Computed values

## lead zirconate titanate 50/50 [R3m], +0.5% biaxial strain in the (0001) plane
HSE03 results
theoretical bandgap energy: 3.88 eV

## boron monophosphide, two-dimensional crystal
PBE results
theoretical bandgap energy: 0.90 eV